Formula; Symmetry; Case; Functional; Remark; Result; experiment
PtAl; P63/mmc; -; r²SCAN; -; "density ρ 11.10 g/cm^3; nearest-neighbor distance averaged over all atoms 2.558 Å; a-axis lattice constant 3.746 Å; c 5.465 Å; mean bond length between the Al site and its 6 nearest neighbours 2.558 Å"; PtAl (P213): density = 12.8 g/cm³ (X-ray)
RuPbO3; Pnma; 8 GPa; PBEsol; -; "density ρ 10.20 g/cm^3; nearest-neighbor distance averaged over all atoms 2.059 Å; relative change in volume ΔV/V0 -3.909 %"; -
GaVSe2; R-3m; -; r²SCAN; -; "density ρ 5.513 g/cm^3; nearest-neighbor distance averaged over all atoms 2.572 Å; a-axis lattice constant 3.294 Å; c 26.80 Å; mean bond length between the Se site and its 4 nearest neighbours 2.572 Å"; -
SnCo; P2_1/c; -; PBEsol; -; "density ρ 9.730 g/cm^3; nearest-neighbor distance averaged over all atoms 2.572 Å; a-axis lattice constant 4.912 Å; unit-cell edge length b 4.909 Å; c 5.886 Å; angle between the a and c axes of the conventional cell 121.3 °"; -
CrRb3Te4; I-43m; (001) plane strained biaxially by -1%; r²SCAN; -; "density ρ 4.120 g/cm^3; nearest-neighbor distance averaged over all atoms 2.912 Å; minimum first-shell coordination distance d_min of Cr 2.526 Å; maximum first-shell Cr–neighbour separation r_max 2.526 Å; out-of-plane strain ε⊥ for the (001) orientation 0.586 %"; -
PbCdSn2Se4; P2; -; PBEsol; -; "density ρ 7.003 g/cm^3; nearest-neighbor distance averaged over all atoms 2.879 Å; a-axis lattice constant 7.212 Å; unit-cell edge length b 8.411 Å; c 7.214 Å; angle between the a and c axes of the conventional cell 108.9 °"; -
ordered Ga0.5In0.5P; P3m1; -; PBEsol; -; "density ρ 4.508 g/cm^3; nearest-neighbor distance averaged over all atoms 2.419 Å; a-axis lattice constant 3.986 Å; c 13.19 Å; mean bond length between the In site and its 4 nearest neighbours 2.504 Å"; -
ordered Hf0.5Ti0.5Te2; C2/m; -; r2SCAN+D3(BJ); -; "density ρ 7.047 g/cm^3; nearest-neighbor distance averaged over all atoms 2.799 Å; a-axis lattice constant 13.32 Å; unit-cell edge length b 15.52 Å; c 9.453 Å; angle between the a and c axes of the conventional cell 134.7 °"; -
ScTaRu; Pmmm; -; r²SCAN; -; "density ρ 10.47 g/cm^3; nearest-neighbor distance averaged over all atoms 2.765 Å; a-axis lattice constant 4.469 Å; unit-cell edge length b 4.567 Å; c 10.16 Å; average first-shell bond length around the Ta site 2.933 Å"; -
Cr2MoCu12; I4/m; -; PBEsol; -; "density ρ 8.884 g/cm^3; nearest-neighbor distance averaged over all atoms 2.546 Å; a-axis lattice constant 5.737 Å; c 10.93 Å; mean bond length between the Cu site and its 12 nearest neighbours 2.568 Å"; -
Ni3Mn3Fe; R3m; -; PBEsol; -; "density ρ 9.180 g/cm^3; nearest-neighbor distance averaged over all atoms 2.391 Å; a-axis lattice constant 2.434 Å; c 41.94 Å; mean bond length between the Mn site and its 12 nearest neighbours 2.426 Å"; -
NbZnAgO4; C2; ordered variant in C2; PBEsol; -; "density ρ 6.371 g/cm^3; nearest-neighbor distance averaged over all atoms 1.977 Å; a-axis lattice constant 5.509 Å; unit-cell edge length b 9.265 Å; c 10.16 Å; angle between the a and c axes of the conventional cell 95.57 °"; -
CSe2; Pbcn; -; HSE06+D3; -; "density ρ 2.774 g/cm^3; nearest-neighbor distance averaged over all atoms 1.687 Å; a-axis lattice constant 6.345 Å; unit-cell edge length b 8.229 Å; c 7.793 Å; shortest interatomic distance involving C 1.687 Å"; -
Cu4Ni5Ir; P4/mmm; -; PBEsol; -; "density ρ 10.99 g/cm^3; nearest-neighbor distance averaged over all atoms 2.479 Å; a-axis lattice constant 2.556 Å; c 17.11 Å; mean bond length between the Ir site and its 12 nearest neighbours 2.551 Å"; -
Zr3SiP; Cmcm; -; r²SCAN; -; "density ρ 5.569 g/cm^3; nearest-neighbor distance averaged over all atoms 2.554 Å; a-axis lattice constant 3.705 Å; unit-cell edge length b 11.57 Å; c 9.259 Å; mean bond length between the P site and its 6 nearest neighbours 2.531 Å"; -
GaSe; I4/mmm; -; PBEsol; -; "density ρ 6.200 g/cm^3; nearest-neighbor distance averaged over all atoms 2.487 Å; a-axis lattice constant 3.894 Å; c 10.51 Å; mean bond length between the Ga site and its 6 nearest neighbours 2.679 Å"; GaSe (hexagonal, P63/mmc): density = 5.03 g/cm³
Na2SrSe2; P-3m1; -; PBEsol; -; "density ρ 3.552 g/cm^3; nearest-neighbor distance averaged over all atoms 2.915 Å; a-axis lattice constant 4.591 Å; c 7.467 Å; mean bond length between the Na site and its 4 nearest neighbours 2.888 Å"; -
WTa2Si2C5; R3m; -; r²SCAN; -; "density ρ 8.895 g/cm^3; nearest-neighbor distance averaged over all atoms 1.972 Å; a-axis lattice constant 3.194 Å; c 41.97 Å; mean bond length between the Ta site and its 4 nearest neighbours 2.067 Å"; -
Ge4H8N2S2; C2/c; -; r2SCAN+rVV10; -; "density ρ 2.851 g/cm^3; nearest-neighbor distance averaged over all atoms 1.604 Å; a-axis lattice constant 13.54 Å; unit-cell edge length b 5.425 Å; c 12.57 Å; angle between the a and c axes of the conventional cell 99.52 °"; -
Ti2WC2; P4/mbm; -; PBEsol; doubtful; "density ρ 9.748 g/cm^3; nearest-neighbor distance averaged over all atoms 2.087 Å; a-axis lattice constant 5.723 Å; c 3.158 Å; average first-shell bond length around the C site 1.763 Å"; -
RbCsO8BrCl; R3m; -; HSE06; -; "density ρ 3.199 g/cm^3; nearest-neighbor distance averaged over all atoms 1.803 Å; a-axis lattice constant 5.913 Å; c 23.75 Å; mean bond length between the Rb site and its 6 nearest neighbours 2.986 Å"; -
CaBaP2Te3Se3; P1; -; HSE06+D3; -; "density ρ 4.635 g/cm^3; nearest-neighbor distance averaged over all atoms 2.452 Å; a-axis lattice constant 7.026 Å; unit-cell edge length b 7.346 Å; c 7.655 Å; mean bond length between the Ba site and its 6 nearest neighbours 3.439 Å"; -
Co2BC3; Fmmm; -; PBEsol; -; "density ρ 5.984 g/cm^3; nearest-neighbor distance averaged over all atoms 1.681 Å; a-axis lattice constant 5.216 Å; unit-cell edge length b 7.768 Å; c 9.025 Å; mean bond length between the Co site and its 4 nearest neighbours 2.083 Å"; -
IrRb2Br5; P4/mmm; -; r²SCAN; -; "density ρ 4.535 g/cm^3; nearest-neighbor distance averaged over all atoms 2.797 Å; a-axis lattice constant 7.394 Å; c 5.108 Å; mean bond length between the Rb site and its 10 nearest neighbours 3.664 Å"; -